DFT results

According to r2SCAN, tetragonal cesium azide (species: Os Re, start: crystal) has an energy given off on taking up solid Os of 0 eV per Os atom, a mass of Os taken up in step 1 relative to initial sample mass of 0.0 %, an energy given off on taking up solid Re of 0.8 eV per Re atom and a mass of Re taken up in step 1 relative to initial sample mass of 30.4 %.